First-principles data

Formula  Symmetry  Case  Method  Volume [Å³ per atom]
In2Ga2AsSb3  R-3m, no. 166  -2.25% uniaxial strain along [0001]  r²SCAN-L  25
Ni6BBi2  Fm-3m, no. 225  -  PBEsol  13
Ti12CO3N2  Cmm2, no. 35  at 2.5 GPa  MACE-MPA-0 (machine-learned potential)  12
Fr3RbCu4  Pmmm, no. 47  -  PBEsol  36